Calculated properties

With DFT (PBEsol), we obtain for the band of the Si-O stretch of OH bonded to Si (mixed with the motion of the slab's own bonds; bend of OH bonded to Si; the higher in wavenumber of 2 such; 6 modes per cell) at the reacting site after the step O-SiMe3* + BCl3 → O-BCl2* + SiMe3Cl (earlier: SiMe3(NMe2) binds at O-H and loses NMe2 as HNMe2) on α-cristobalite SiO2(101) with 4.9 single silanols per nm² (1.6 nm² cell) (remark: not checked against measurements; the product may have lower forms) an infrared intensity (per cell, field normal to the surface) of 190 km/mol. With rev-vdW-DF2, we obtain for the band of the twist of CH2 bonded to C and N (one mode per cell) at the reacting site after the step Si-H* + Hf(NEtMe)4 → Si-NEtMe* + HfH(NEtMe)3 on H–Si(100)(2×1) with one Si–H bond per dimer atom (in-plane cell area of 1.2 nm²) (remark: not checked against measurements; the product may have lower forms) an infrared intensity (per cell, field normal to the surface) of 0.6 km/mol. Calculations on the band of the bend of OH bonded to Si (one mode per cell) at the reacting site after the step O-SiH2(NEt2)* + H2O → O-SiH2(OH)* + HNEt2 (earlier: SiH2(NEt2)2 binds at O-H and loses NEt2 as HNEt2) on amorphous InGaZnO4 with 6.9 OH per nm² (1.2 nm² cell) with DFT (PBEsol) (remark: not checked against measurements; one small patch, and a learned potential made the glass; the product may have lower forms) yield an infrared intensity (per cell, field normal to the surface) of 2.0 km/mol. Calculations on the band of the bend of NH bonded to two Si (the 4th highest in wavenumber of 4 such; one mode per cell) at the reacting site after the step N-H* + SiCl4 → N-SiCl3* + HCl on β-Si3N4(0001) with 6.0 NH2 and 6.0 NH per nm² (1.5 nm² cell) with DFT (PBEsol) (remark: not checked against measurements; the product may have lower forms; rough, from few k-points) yield an infrared intensity (per cell, summed over both in-plane directions) of 43 km/mol. Calculations on the band of the bend of OH bonded to two Hf (mixed with the Hf-O stretch of OH bonded to two Hf; the lower in wavenumber of 2 such; one mode per cell) at the reacting site before the step O-HfCl3* + H2O → O-HfCl2(OH)* + HCl (earlier: HfCl4 binds at O-H and loses Cl as HCl) on hydroxylated m-HfO2(-111) surface (OH coverage: 2.3 nm⁻² terminal, 2.3 nm⁻² bridging) (in-plane cell area of 1.3 nm²) with r2SCAN+rVV10 (remark: not checked against measurements) yield an infrared intensity (per cell, field normal to the surface) of 19 km/mol.